DFT results

Within PET-OMat-S (machine-learned potential), RhNi7 in Fm-3m is found to have a longitudinal speed of sound in a polycrystal of 5.884 km/s, a transverse speed of sound in a polycrystal of 3.172 km/s and an elastic Debye temperature of 470.0 K.
cubic Pd7Ge in Fm-3m was studied in PET-OMAD-S (machine-learned potential), where its longitudinal speed of sound in a polycrystal equals 4.484 km/s, its transverse speed of sound in a polycrystal equals 1.833 km/s and its elastic Debye temperature equals 253.4 K.